Relaxed structures from a DFT study of the ligand transfer F* + AlCl(CH3)2 → CH3* + AlFCl(CH3), which hands CH3 to a top Al atom (originally bonded to 6 F; already with 1 CH3 in place of as many F) on α-AlF3(01-12) at its sixfold site

They can include metastable forms and reference structures, such as a clean host or a free molecule. Learned potentials proposed many of the starting structures, and made any amorphous part.

A slab (Al48C2F142H6), relaxed in r2SCAN+rVV10 with the first 56 atoms held:
198
Lattice="13.872 0 0 0.5614 13.8607 0 0 0 27.5" pbc="T T F"
F 6.68 0.451 6
F 13.616 0.451 6.001
F 3.353 3.916 6
F 10.285 3.914 6.001
F 6.958 7.379 6.001
F 13.898 7.383 6
F 3.633 10.847 6
F 10.57 10.849 6
F 1.965 0.369 7.363
F 8.901 0.369 7.363
F 3.991 1.794 7.396
F 10.927 1.794 7.397
F 5.574 3.834 7.363
F 12.509 3.834 7.362
F 0.663 5.26 7.395
F 7.6 5.259 7.396
F 2.246 7.3 7.363
F 9.181 7.299 7.362
F 4.272 8.725 7.396
F 11.207 8.725 7.395
F 5.854 10.765 7.363
F 12.791 10.765 7.363
F 0.944 12.19 7.396
F 7.88 12.19 7.396
Al 0.153 0.141 7.579
Al 7.089 0.141 7.579
Al 3.762 3.606 7.579
Al 10.697 3.606 7.58
Al 0.434 7.072 7.579
Al 7.37 7.071 7.579
Al 4.042 10.536 7.579
Al 10.978 10.537 7.579
Al 3.605 0.18 7.966
Al 10.541 0.18 7.967
Al 0.277 3.646 7.966
Al 7.214 3.645 7.967
Al 3.886 7.111 7.966
Al 10.822 7.111 7.965
Al 0.559 10.576 7.966
Al 7.494 10.576 7.966
F 6.93 1.913 8.076
F 13.866 1.913 8.076
F 2.002 3.298 8.083
F 8.938 3.297 8.086
F 3.603 5.378 8.076
F 10.539 5.378 8.075
F 5.611 6.763 8.085
F 12.546 6.763 8.082
F 7.211 8.843 8.075
F 14.147 8.843 8.077
F 2.283 10.227 8.084
F 9.219 10.228 8.083
F 3.883 12.308 8.076
F 10.819 12.308 8.077
F 5.891 13.693 8.084
F 12.827 13.693 8.084
F 4.141 3.346 9.421
F 11.061 3.352 9.443
F 0.818 6.819 9.429
F 7.746 6.816 9.425
F 11.361 10.213 9.398
F 4.414 10.278 9.435
F 1.114 13.731 9.42
F 8.011 13.733 9.423
F 3.312 0.608 9.62
F 10.236 0.584 9.613
F 6.909 4.084 9.613
F 13.845 4.079 9.612
F 3.574 7.544 9.617
F 10.507 7.522 9.617
F 7.173 10.999 9.617
F 14.121 10.993 9.622
F 12.415 0.596 10.836
F 11.491 12.357 10.763
F 5.47 0.605 10.927
F 0.697 2.021 10.874
F 7.597 2.024 10.873
F 2.135 4.083 10.861
F 9.067 4.068 10.933
F 4.276 5.501 10.888
F 11.206 5.455 10.889
F 5.736 7.549 10.884
F 12.673 7.521 10.88
F 0.943 8.962 10.92
F 7.884 8.958 10.892
F 2.404 10.994 10.932
F 9.345 10.976 10.865
F 4.56 12.419 10.891
Al 0.271 0.29 11.134
Al 7.234 0.283 11.147
Al 3.877 3.755 11.134
Al 0.552 7.21 11.144
Al 7.487 7.214 11.139
Al 4.167 10.685 11.15
Al 11.097 10.659 11.086
Al 10.821 3.708 11.206
Al 0.423 3.747 11.344
Al 7.349 3.754 11.343
Al 10.96 7.171 11.341
Al 7.635 10.688 11.348
Al 10.709 0.226 11.367
Al 3.747 0.294 11.359
Al 4.025 7.225 11.355
Al 0.679 10.695 11.365
F 10.427 2.003 11.583
F 3.49 2.056 11.619
F 5.587 3.435 11.595
F 12.562 3.4 11.607
F 7.087 5.526 11.61
F 14.046 5.514 11.618
F 2.272 6.907 11.626
F 9.201 6.892 11.615
F 3.778 8.99 11.627
F 10.721 8.954 11.614
F 12.8 10.348 11.621
F 5.887 10.36 11.635
F 7.38 12.44 11.624
F 14.321 12.45 11.615
F 2.557 13.822 11.616
F 9.489 13.781 11.576
F 7.001 0.754 12.902
F 13.847 0.761 12.881
F 3.568 4.233 12.872
F 10.579 4.156 12.949
F 7.183 7.709 12.877
F 14.109 7.688 12.884
F 10.791 11.118 12.854
F 3.874 11.162 12.892
F 11.363 6.826 13.048
F 11.658 13.623 12.958
F 4.137 0.02 13.085
F 0.863 3.485 13.054
F 7.671 3.487 13.059
F 4.412 6.978 13.086
F 8.074 10.44 13.085
F 0.955 10.467 13.135
F 11.149 2.003 14.048
F 11.572 8.909 14.231
F 2.122 0.585 14.444
F 4.256 2.174 14.403
F 12.705 4.033 14.37
F 5.704 4.162 14.426
F 0.988 5.636 14.365
F 7.842 5.641 14.393
F 9.368 7.526 14.382
F 4.555 9.115 14.435
Al 11.233 10.55 14.386
F 6.039 11.05 14.445
F 8.225 12.585 14.409
Al 0.363 0.471 14.533
Al 3.977 3.919 14.52
Al 0.662 7.362 14.524
Al 7.616 7.376 14.515
F 2.395 7.634 14.456
Al 4.28 10.845 14.538
F 1.101 12.571 14.487
Al 7.363 0.474 14.57
Al 10.967 3.69 14.671
F 12.776 11.161 14.691
F 9.074 0.758 14.783
Al 3.908 0.424 14.914
Al 0.571 3.908 14.882
Al 7.465 3.896 14.886
Al 11.121 7.167 14.868
Al 4.174 7.365 14.926
Al 7.805 10.858 14.895
F 9.214 3.53 14.983
Al 0.83 10.824 14.978
F 5.714 0.09 15.087
F 0.35 2.116 15.148
F 7.074 2.12 15.128
F 2.372 3.61 15.125
F 3.856 5.577 15.128
F 12.93 6.956 15.103
F 5.988 7.111 15.117
F 0.462 9.023 15.123
F 7.59 9.041 15.12
F 2.628 10.528 15.075
F 9.721 10.636 15.144
F 12.64 0.303 15.23
F 10.812 5.438 15.162
F 4.169 12.472 15.168
Al 10.914 0.992 15.52
H 10.76 12.503 16.342
F 10.851 7.798 16.389
F 3.637 0.855 16.497
F 7.226 4.318 16.483
F 0.264 4.364 16.459
F 3.89 7.784 16.511
F 7.586 11.249 16.493
C 11.226 2.735 16.639
F 0.604 11.172 16.583
H 11.571 3.782 16.714
C 11.053 13.451 16.808
H 12.081 2.262 17.141
H 10.381 2.707 17.332
H 10.203 13.716 17.444
H 11.896 13.224 17.464

A slab (Al49C3ClF143H9), relaxed in r2SCAN+rVV10 with the first 56 atoms held:
205
Lattice="13.872 0 0 0.5614 13.8607 0 0 0 27.5" pbc="T T F"
F 6.68 0.451 6
F 13.616 0.451 6.001
F 3.353 3.916 6
F 10.285 3.914 6.001
F 6.958 7.379 6.001
F 13.898 7.383 6
F 3.633 10.847 6
F 10.57 10.849 6
F 1.965 0.369 7.363
F 8.901 0.369 7.363
F 3.991 1.794 7.396
F 10.927 1.794 7.397
F 5.574 3.834 7.363
F 12.509 3.834 7.362
F 0.663 5.26 7.395
F 7.6 5.259 7.396
F 2.246 7.3 7.363
F 9.181 7.299 7.362
F 4.272 8.725 7.396
F 11.207 8.725 7.395
F 5.854 10.765 7.363
F 12.791 10.765 7.363
F 0.944 12.19 7.396
F 7.88 12.19 7.396
Al 0.153 0.141 7.579
Al 7.089 0.141 7.579
Al 3.762 3.606 7.579
Al 10.697 3.606 7.58
Al 0.434 7.072 7.579
Al 7.37 7.071 7.579
Al 4.042 10.536 7.579
Al 10.978 10.537 7.579
Al 3.605 0.18 7.966
Al 10.541 0.18 7.967
Al 0.277 3.646 7.966
Al 7.214 3.645 7.967
Al 3.886 7.111 7.966
Al 10.822 7.111 7.965
Al 0.559 10.576 7.966
Al 7.494 10.576 7.966
F 6.93 1.913 8.076
F 13.866 1.913 8.076
F 2.002 3.298 8.083
F 8.938 3.297 8.086
F 3.603 5.378 8.076
F 10.539 5.378 8.075
F 5.611 6.763 8.085
F 12.546 6.763 8.082
F 7.211 8.843 8.075
F 14.147 8.843 8.077
F 2.283 10.227 8.084
F 9.219 10.228 8.083
F 3.883 12.308 8.076
F 10.819 12.308 8.077
F 5.891 13.693 8.084
F 12.827 13.693 8.084
F 4.138 3.343 9.423
F 11.078 3.34 9.42
F 0.813 6.805 9.423
F 7.75 6.8 9.417
F 4.422 10.268 9.423
F 11.359 10.265 9.423
F 1.094 13.732 9.416
F 8.004 13.752 9.466
F 3.316 0.612 9.615
F 10.241 0.593 9.622
F 6.898 4.052 9.619
F 13.833 4.075 9.613
F 3.57 7.539 9.614
F 10.508 7.538 9.614
F 7.175 11.003 9.609
F 14.122 10.998 9.617
F 12.395 0.595 10.877
F 0.666 2.02 10.868
F 2.125 4.07 10.873
F 9.062 4.062 10.865
F 4.273 5.487 10.876
F 11.211 5.483 10.873
F 5.737 7.531 10.875
F 12.675 7.53 10.876
F 0.952 8.945 10.881
F 7.886 8.94 10.862
F 2.418 10.995 10.888
F 9.347 10.98 10.879
F 4.562 12.41 10.877
F 11.509 12.401 10.886
F 5.469 0.6 10.96
F 7.598 2.006 10.952
Al 0.271 0.278 11.128
Al 3.876 3.746 11.139
Al 10.812 3.738 11.135
Al 0.554 7.207 11.139
Al 7.489 7.203 11.13
Al 4.168 10.673 11.139
Al 11.105 10.672 11.139
Al 7.221 0.265 11.235
Al 3.743 0.285 11.348
Al 0.412 3.746 11.347
Al 4.023 7.212 11.347
Al 10.962 7.209 11.346
Al 7.632 10.667 11.325
Al 10.687 0.273 11.377
Al 7.349 3.741 11.354
Al 0.701 10.675 11.35
F 10.43 2.043 11.612
F 3.482 2.051 11.611
F 5.59 3.434 11.617
F 12.532 3.426 11.61
F 7.099 5.513 11.603
F 14.037 5.511 11.615
F 2.27 6.888 11.614
F 9.207 6.889 11.611
F 3.774 8.975 11.614
F 10.714 8.972 11.616
F 5.883 10.336 11.608
F 12.821 10.343 11.617
F 7.384 12.406 11.636
F 14.322 12.436 11.613
F 2.548 13.814 11.584
F 9.508 13.784 11.611
F 13.848 0.748 12.856
F 3.56 4.226 12.872
F 10.505 4.229 12.863
F 7.182 7.68 12.868
F 14.12 7.67 12.879
F 3.898 11.134 12.887
F 10.782 11.132 12.878
F 6.999 0.633 13.001
F 4.084 0.003 13.058
F 0.802 3.478 13.067
F 7.751 3.513 13.063
F 4.41 6.936 13.068
F 11.36 6.944 13.068
F 7.996 10.349 13.057
F 1.11 10.392 13.064
F 11.63 13.856 13.088
F 2.111 0.669 14.387
F 4.264 2.166 14.398
F 11.218 2.16 14.355
F 12.664 4.122 14.42
F 5.716 4.151 14.405
F 0.937 5.612 14.428
F 7.899 5.609 14.399
F 2.399 7.571 14.438
F 9.341 7.579 14.393
F 4.554 9.075 14.382
F 11.511 9.079 14.422
F 12.966 11.042 14.372
F 1.278 12.528 14.386
Al 0.384 0.406 14.497
F 9.085 0.607 14.488
Al 3.981 3.897 14.517
Al 10.919 3.881 14.506
Al 0.654 7.348 14.528
Al 7.602 7.325 14.505
Al 4.252 10.808 14.546
Al 11.23 10.818 14.517
F 8.132 12.445 14.461
F 6.018 11.003 14.601
Al 7.339 0.369 14.775
Al 7.812 10.732 14.839
Al 3.86 0.415 14.878
Al 0.549 3.854 14.91
Al 7.484 3.863 14.894
Al 4.169 7.332 14.904
Al 11.103 7.327 14.904
Al 0.844 10.8 14.895
F 12.658 0.022 15.047
F 5.603 0.051 15.017
Al 10.836 0.426 15.013
F 0.229 2.053 15.114
F 7.127 2.115 15.056
F 2.352 3.564 15.092
F 9.296 3.554 15.091
F 3.843 5.542 15.141
F 10.787 5.532 15.12
F 5.974 7.019 15.081
F 12.9 7.024 15.11
F 0.521 8.998 15.125
F 7.478 8.971 15.142
F 9.586 10.447 15.078
F 2.636 10.457 15.115
F 4.09 12.459 15.11
F 11.086 12.424 15.188
F 3.555 0.831 16.465
F 0.264 4.252 16.5
F 7.216 4.307 16.477
F 10.784 7.749 16.482
F 3.922 7.787 16.486
F 0.527 11.228 16.471
F 7.631 11.019 16.565
C 10.799 1.018 16.87
Cl 7.636 0.09 17.068
H 11.742 1.521 17.116
H 9.995 1.723 17.1
H 10.698 0.203 17.591
H 4.917 12.781 17.591
Al 7.355 12.043 18.047
H 5.005 11.08 18.092
C 5.429 12.079 18.251
H 9.702 11.592 18.963
H 5.149 12.362 19.27
C 8.684 11.541 19.358
H 8.53 10.523 19.726
H 8.648 12.2 20.23

A slab (Al49C3ClF143H9), relaxed in r2SCAN+rVV10 with the first 56 atoms held:
205
Lattice="13.872 0 0 0.5614 13.8607 0 0 0 27.5" pbc="T T F"
F 6.68 0.451 6
F 13.616 0.451 6.001
F 3.353 3.916 6
F 10.285 3.914 6.001
F 6.958 7.379 6.001
F 13.898 7.383 6
F 3.633 10.847 6
F 10.57 10.849 6
F 1.965 0.369 7.363
F 8.901 0.369 7.363
F 3.991 1.794 7.396
F 10.927 1.794 7.397
F 5.574 3.834 7.363
F 12.509 3.834 7.362
F 0.663 5.26 7.395
F 7.6 5.259 7.396
F 2.246 7.3 7.363
F 9.181 7.299 7.362
F 4.272 8.725 7.396
F 11.207 8.725 7.395
F 5.854 10.765 7.363
F 12.791 10.765 7.363
F 0.944 12.19 7.396
F 7.88 12.19 7.396
Al 0.153 0.141 7.579
Al 7.089 0.141 7.579
Al 3.762 3.606 7.579
Al 10.697 3.606 7.58
Al 0.434 7.072 7.579
Al 7.37 7.071 7.579
Al 4.042 10.536 7.579
Al 10.978 10.537 7.579
Al 3.605 0.18 7.966
Al 10.541 0.18 7.967
Al 0.277 3.646 7.966
Al 7.214 3.645 7.967
Al 3.886 7.111 7.966
Al 10.822 7.111 7.965
Al 0.559 10.576 7.966
Al 7.494 10.576 7.966
F 6.93 1.913 8.076
F 13.866 1.913 8.076
F 2.002 3.298 8.083
F 8.938 3.297 8.086
F 3.603 5.378 8.076
F 10.539 5.378 8.075
F 5.611 6.763 8.085
F 12.546 6.763 8.082
F 7.211 8.843 8.075
F 14.147 8.843 8.077
F 2.283 10.227 8.084
F 9.219 10.228 8.083
F 3.883 12.308 8.076
F 10.819 12.308 8.077
F 5.891 13.693 8.084
F 12.827 13.693 8.084
F 4.137 3.34 9.425
F 11.078 3.339 9.415
F 0.814 6.799 9.421
F 7.745 6.806 9.423
F 4.428 10.267 9.416
F 1.096 13.731 9.42
F 8.027 13.737 9.423
F 11.339 10.294 9.466
F 3.287 0.607 9.614
F 10.235 0.575 9.625
F 6.892 4.071 9.613
F 13.838 4.069 9.615
F 3.574 7.534 9.616
F 10.512 7.529 9.615
F 7.203 11.001 9.619
F 14.11 11.012 9.605
F 2.417 10.996 10.846
F 5.451 0.602 10.87
F 12.395 0.593 10.876
F 0.666 2.012 10.883
F 7.596 2.021 10.88
F 2.128 4.061 10.878
F 9.059 4.07 10.867
F 4.274 5.482 10.887
F 11.215 5.477 10.871
F 5.735 7.53 10.885
F 12.679 7.52 10.881
F 0.965 8.94 10.864
F 7.884 8.947 10.883
F 4.555 12.414 10.882
F 9.358 10.999 10.958
F 11.496 12.404 10.967
Al 0.268 0.273 11.133
Al 7.205 0.279 11.14
Al 3.879 3.743 11.141
Al 10.812 3.742 11.128
Al 0.555 7.203 11.136
Al 7.492 7.209 11.141
Al 4.165 10.673 11.128
Al 11.11 10.663 11.234
Al 3.742 0.283 11.348
Al 0.412 3.741 11.348
Al 7.348 3.749 11.346
Al 0.703 10.672 11.311
Al 10.678 0.28 11.38
Al 4.024 7.212 11.353
Al 10.962 7.201 11.353
Al 7.636 10.679 11.358
F 3.491 2.045 11.618
F 10.419 2.053 11.591
F 5.593 3.424 11.613
F 12.532 3.419 11.607
F 7.096 5.511 11.612
F 14.042 5.504 11.617
F 2.272 6.884 11.613
F 9.205 6.876 11.61
F 10.713 8.948 11.625
F 3.77 8.977 11.613
F 12.851 10.322 11.613
F 5.873 10.353 11.6
F 7.369 12.444 11.612
F 14.332 12.43 11.613
F 2.551 13.817 11.61
F 9.476 13.828 11.624
F 13.838 0.72 12.876
F 6.87 0.752 12.871
F 3.569 4.207 12.881
F 10.499 4.205 12.861
F 7.18 7.67 12.877
F 14.134 7.672 12.875
F 3.841 11.136 12.868
F 1.146 10.411 13.028
F 10.893 11.03 12.991
F 4.128 0.013 13.072
F 11.078 0.091 13.087
F 0.809 3.46 13.064
F 7.73 3.478 13.067
F 4.397 6.943 13.079
F 11.352 6.907 13.069
F 7.979 10.4 13.072
F 2.109 0.639 14.4
F 9.02 0.689 14.414
F 4.255 2.148 14.441
F 11.225 2.169 14.446
F 5.716 4.111 14.421
F 12.668 4.122 14.384
F 0.955 5.601 14.387
F 7.871 5.613 14.408
F 9.332 7.571 14.426
F 11.518 9.022 14.425
F 4.542 9.075 14.412
F 6 11.042 14.409
F 13.016 11.066 14.432
F 8.133 12.556 14.415
Al 0.368 0.428 14.524
Al 7.292 0.428 14.516
Al 3.975 3.887 14.531
Al 10.919 3.888 14.505
Al 0.653 7.33 14.526
Al 7.592 7.352 14.527
F 2.393 7.569 14.464
Al 4.275 10.811 14.508
F 1.25 12.53 14.498
Al 0.865 10.773 14.795
Al 11.248 10.769 14.762
Al 3.871 0.397 14.913
Al 0.546 3.87 14.897
Al 7.486 3.87 14.904
Al 4.169 7.327 14.925
Al 11.1 7.32 14.912
Al 7.77 10.796 14.906
Al 10.787 0.422 14.991
F 9.519 10.453 15.046
F 11.011 12.509 15.003
F 5.664 0.101 15.108
F 12.644 0.068 15.119
F 0.241 2.07 15.128
F 7.146 2.076 15.131
F 2.346 3.561 15.102
F 9.285 3.557 15.079
F 3.847 5.531 15.147
F 10.788 5.516 15.116
F 5.96 7.01 15.095
F 12.914 6.999 15.105
F 0.518 9.014 15.067
F 7.43 8.989 15.134
F 2.636 10.476 15.091
F 4.118 12.45 15.121
F 3.538 0.779 16.498
F 0.246 4.293 16.477
F 7.207 4.288 16.491
F 10.801 7.63 16.517
F 3.897 7.763 16.509
F 0.652 11.101 16.517
F 7.455 11.214 16.487
C 10.515 0.871 16.871
H 9.635 1.499 17.054
Cl 11.591 10.564 17.057
H 11.366 1.418 17.293
H 13.502 7.851 17.501
H 10.953 13.841 17.494
H 1.343 8.337 17.601
C 0.344 8.494 18.025
Al 13.684 10.365 17.972
H 0.393 8.119 19.05
H 13.474 12.682 19.012
C 13.818 11.704 19.359
H 0.976 11.825 19.704
H 13.218 11.449 20.237
